Calculated properties

| Crystal | Space group | Theory | Remark | Energy of formation [eV/atom] |
|---|---|---|---|---|
| tetragonal Al1 Mo4 Ru5 | P4/mmm | PET-OMat-S (machine-learned potential) | - | -0.07 |
| monoclinic As5 Ga1 | Cc | optB88-vdW | - | 0.04 |
| tetragonal Ca4 Hf3 O10 | I4/mmm | SevenNet-0 (machine-learned potential) | - | -3.25 |
| trigonal Se1 Si1 Zn1 | P3m1 | DFT-PBEsol | - | 0.03 |
| tetragonal Au1 Sc4 Zr1 | P4/mmm | DFT-HSE06 | - | -0.24 |
| orthorhombic Ba1 La1 N1 S1 | Pca2_1 | DFT (LDA) | doubtful: it includes the strain energy of another functional's geometry | -1.77 |
| monoclinic Fe2 Ir1 Mn3 Si6 | C2/m | DFT-r2SCAN | - | -0.25 |
| Ge5SiC4 | Imm2 | DFT-r2SCAN | - | 0.90 |